Simulation summary

Within r2SCAN, FeCrN2 (#122) is found to have a plasma frequency of 2.34 eV, a Fermi velocity vF (rms) of 2.87 ×10⁵ m/s, a bulk resistivity × electron mean free path of 28.4 ×10⁻¹⁶ Ω m², a minimum plasma frequency of 2.11 eV, a max. plasma freq. of 2.44 eV and an electrical resistivity times electron mean free path (ρ·λ) for transport along the best axis of 27.1 ×10⁻¹⁶ Ω m².

Within r2SCAN, Rh3SnBi2 (Cmcm) is found to have a plasma frequency of 5.26 eV, a Fermi velocity vF (rms) of 6.63 ×10⁵ m/s, a bulk resistivity × electron mean free path of 12.3 ×10⁻¹⁶ Ω m², a minimum plasma frequency of 4.58 eV, a max. plasma freq. of 5.72 eV and an electrical resistivity times electron mean free path (ρ·λ) for transport along the best axis of 10.5 ×10⁻¹⁶ Ω m².

Y2CrPt4Ge3 (#115) was studied in r2SCAN, where its plasma frequency equals 2.99 eV, its Fermi velocity vF (rms) equals 3.19 ×10⁵ m/s, its bulk resistivity × electron mean free path equals 18.7 ×10⁻¹⁶ Ω m², its minimum plasma frequency equals 1.81 eV, its max. plasma freq. equals 3.43 eV and its electrical resistivity times electron mean free path (ρ·λ) for transport along the best axis equals 14.3 ×10⁻¹⁶ Ω m².

Within r2SCAN, La2Y2Pt3 (#199) is found to have a plasma frequency of 1.73 eV, a Fermi velocity vF (rms) of 1.93 ×10⁵ m/s and a bulk resistivity × electron mean free path of 35.8 ×10⁻¹⁶ Ω m².

Ca2Ir4GaGe3 (#115) was studied in r2SCAN, where its plasma frequency equals 3.98 eV, its Fermi velocity vF (rms) equals 5.30 ×10⁵ m/s, its bulk resistivity × electron mean free path equals 17.2 ×10⁻¹⁶ Ω m², its minimum plasma frequency equals 2.86 eV, its max. plasma freq. equals 4.44 eV and its electrical resistivity times electron mean free path (ρ·λ) for transport along the best axis equals 14.0 ×10⁻¹⁶ Ω m².

Ba2AgZn3Ge4 (#115) was studied in r2SCAN, where its plasma frequency equals 3.80 eV, its Fermi velocity vF (rms) equals 6.60 ×10⁵ m/s, its bulk resistivity × electron mean free path equals 23.9 ×10⁻¹⁶ Ω m², its minimum plasma frequency equals 3.07 eV, its max. plasma freq. equals 4.12 eV and its electrical resistivity times electron mean free path (ρ·λ) for transport along the best axis equals 20.3 ×10⁻¹⁶ Ω m².

Within r2SCAN, Sr2NiCu3As4 (#115) is found to have a plasma frequency of 4.43 eV, a Fermi velocity vF (rms) of 5.43 ×10⁵ m/s, a bulk resistivity × electron mean free path of 15.3 ×10⁻¹⁶ Ω m², a minimum plasma frequency of 2.63 eV, a max. plasma freq. of 5.10 eV and an electrical resistivity times electron mean free path (ρ·λ) for transport along the best axis of 12.0 ×10⁻¹⁶ Ω m².

NiIrPt (P4/nmm) was studied in r2SCAN, where its plasma frequency equals 6.07 eV, its Fermi velocity vF (rms) equals 4.31 ×10⁵ m/s, its bulk resistivity × electron mean free path equals 6.39 ×10⁻¹⁶ Ω m², its minimum plasma frequency equals 5.10 eV, its max. plasma freq. equals 6.50 eV and its electrical resistivity times electron mean free path (ρ·λ) for transport along the best axis equals 5.55 ×10⁻¹⁶ Ω m².

Zr10Ga3Bi3 (#189) was studied in r2SCAN, where its plasma frequency equals 2.40 eV, its Fermi velocity vF (rms) equals 3.14 ×10⁵ m/s, its bulk resistivity × electron mean free path equals 28.8 ×10⁻¹⁶ Ω m², its minimum plasma frequency equals 2.11 eV, its max. plasma freq. equals 2.88 eV and its electrical resistivity times electron mean free path (ρ·λ) for transport along the best axis equals 21.3 ×10⁻¹⁶ Ω m².

Within r2SCAN, LaRuGa3 (#221) is found to have a plasma frequency of 2.64 eV, a Fermi velocity vF (rms) of 4.77 ×10⁵ m/s and a bulk resistivity × electron mean free path of 34.0 ×10⁻¹⁶ Ω m².

Within r2SCAN+rVV10, ZnBi (#194) is found to have a plasma frequency of 8.40 eV, a Fermi velocity vF (rms) of 13.7 ×10⁵ m/s, a bulk resistivity × electron mean free path of 9.99 ×10⁻¹⁶ Ω m², a minimum plasma frequency of 7.16 eV, a max. plasma freq. of 8.95 eV and an electrical resistivity times electron mean free path (ρ·λ) for transport along the best axis of 9.13 ×10⁻¹⁶ Ω m².

Within r2SCAN, ScHfRh2 (#123) is found to have a plasma frequency of 5.78 eV, a Fermi velocity vF (rms) of 5.44 ×10⁵ m/s, a bulk resistivity × electron mean free path of 8.70 ×10⁻¹⁶ Ω m², a minimum plasma frequency of 5.55 eV, a max. plasma freq. of 6.21 eV and an electrical resistivity times electron mean free path (ρ·λ) for transport along the best axis of 7.77 ×10⁻¹⁶ Ω m².

Pt8GaSi2 (#12) was studied in r2SCAN, where its plasma frequency equals 6.38 eV, its Fermi velocity vF (rms) equals 8.15 ×10⁵ m/s, its bulk resistivity × electron mean free path equals 10.4 ×10⁻¹⁶ Ω m², its minimum plasma frequency equals 6.19 eV, its max. plasma freq. equals 6.58 eV and its electrical resistivity times electron mean free path (ρ·λ) for transport along the best axis equals 10.0 ×10⁻¹⁶ Ω m².

Sr3Pd4Sn4 (#71) was studied in r2SCAN, where its plasma frequency equals 3.85 eV, its Fermi velocity vF (rms) equals 5.77 ×10⁵ m/s, its bulk resistivity × electron mean free path equals 20.2 ×10⁻¹⁶ Ω m², its minimum plasma frequency equals 2.38 eV, its max. plasma freq. equals 4.71 eV and its electrical resistivity times electron mean free path (ρ·λ) for transport along the best axis equals 13.9 ×10⁻¹⁶ Ω m².

RhIr2Pt (#160) was studied in r2SCAN, where its plasma frequency equals 8.03 eV, its Fermi velocity vF (rms) equals 5.57 ×10⁵ m/s, its bulk resistivity × electron mean free path equals 4.69 ×10⁻¹⁶ Ω m², its minimum plasma frequency equals 7.02 eV, its max. plasma freq. equals 8.49 eV and its electrical resistivity times electron mean free path (ρ·λ) for transport along the best axis equals 4.17 ×10⁻¹⁶ Ω m².

Within r2SCAN, Y3Mg3PdCuAu (P-6) is found to have a plasma frequency of 3.93 eV, a Fermi velocity vF (rms) of 4.08 ×10⁵ m/s, a bulk resistivity × electron mean free path of 14.1 ×10⁻¹⁶ Ω m², a minimum plasma frequency of 3.31 eV, a max. plasma freq. of 4.94 eV and an electrical resistivity times electron mean free path (ρ·λ) for transport along the best axis of 8.90 ×10⁻¹⁶ Ω m².